Simulation summary

At the r2SCAN+SOC level, CaPd2Sn in P4/mmm shows a volume of 19 Å³/atom. According to PBEsol, ordered Cd0.5Zn0.5S0.25Te0.75 in Pmm2 has a bulk modulus of 50 GPa.